1. silver at a Σ3 (112)[1-10] symmetrical tilt grain boundary in face-centered cubic copper, replacing Cu, 3.19 solute atoms per nm²: r²SCAN nearest-neighbor Ag-Cu distance (shortest) 2.52 angstrom, Bader charge on the silver solute -0.09 e, solute-induced expansion normal to the boundary (relative to the clean boundary) 0.19 angstrom